Computed values

crystal & symmetry & system & method & remark & result & experiment \\
\hline
SeMoO$_{6}$ & P4/mmm & - & DFT-PBE & - & density 4.220 g/cm³; ⟨d$_{NN}$⟩ 1.874 Å; unit cell dimension a 3.775 Å; unit cell dimension c 7.483 Å; ⟨d$_{NN}$⟩ (Se site, 6-fold coordination) 1.875 Å & - \\
CoFe & P-6m2 & - & DFT-PBEsol & - & basal-plane ρλ 4.149 10⁻¹⁶ Ω m²; ρλ figure of merit for c-axis transport 4.168 10⁻¹⁶ Ω m² & - \\
ZrSi$_{2}$O$_{6}$ & C222 & +4.5% biaxial strain in the (010) plane, other dimensions held & PET-MAD-S 1.6 (machine-learned potential) & - & strain energy E$_{s}$ 49.16 meV/atom; average in-plane normal stress (+ tensile, − compressive) 9.736 GPa & - \\
GeHgLi4O4 & C2/m & under 6 GPa pressure & DFT-PBE & - & average volume per atom 10 Å^3/atom & - \\
monoclinic Nb$_{6}$C$_{5}$ & - & -1.2% uniaxial strain along [100] & revPBE & - & DOS within ~0.4 eV of E$_{F}$ 0.354 states/eV per atom & - \\
CuZn$_{3}$O$_{4}$ & C2/m & - & DFT (LDA) & without LO-TO splitting & highest optical phonon frequency at Γ 541 1/cm & - \\
VSiC$_{2}$ & P3m1 & +1.6% biaxial strain in the (0001) plane, other dimensions held & DFT-PBEsol & - & ⟨d$_{NN}$⟩ 1.916 Å; d$_{min}$(V–first shell) 1.932 Å; maximum distance from V to its first-shell neighbors 2.017 Å & - \\
Y$_{2}$Ni$_{5}$Cu$_{5}$ & Pmmm & - & DFT-PBE & - & unit cell dimension a 3.962 Å; cell length b 4.992 Å; unit cell dimension c 8.615 Å & - \\
CsCl-type CaHg & - & - & DFT-r2SCAN & - & average volume per atom 27 Å^3/atom & - \\
PbNb2O6 & R3 & +0.5% biaxial strain in the (0001) plane & GLLB-SC & - & calculated minimum direct band gap 4.774 eV & - \\
CGeSi$_{10}$ & Cm & - & PET-OMat-S (machine-learned potential) & - & Hill-averaged shear modulus G$_{H}$ 56.94 GPa; Young's modulus E in the Hill approximation 141.3 GPa; Hill-averaged Poisson ratio 0.240; Vickers hardness predicted by an empirical model 8.598 GPa; longitudinal wave speed c$_{L}$ in a polycrystal 7.862 km s⁻¹; polycrystalline transverse sound velocity 4.596 km s⁻¹ & - \\
L12 PdAu$_{3}$ & Pm-3m & +3% uniaxial strain along [001] & DFT-PBEsol & - & lowest ω$_{opt}$(Γ) (< 0 if imaginary) 90.60 1/cm & - \\
Sc2Ag5Al & R-3m & -2% uniaxial strain along [11-20] & DFT-PBE & - & calculated band gap 0.0 eV & - \\
Ta2N & I41/amd & - & DFT-r2SCAN & doubtful: it includes the strain energy of another functional's geometry & enthalpy of formation -0.9 eV per atom & Ta2N (phase not stated): formation enthalpy = -65.2 kcal/mol (298 K) \\
CaZn$_{5}$O$_{6}$ & Cm & - & BLYP & - & effective mass of electrons 0.21 m0 & - \\
Co5Pd3Si2Ge2 & Pmm2 & at 3 GPa & DFT-PBE & - & DOS within ~0.4 eV of E$_{F}$ 0.774 states/eV per atom; DOS spin polarization near E$_{F}$ -17.60 %; maximum site-projected spin moment 0.623 μB & - \\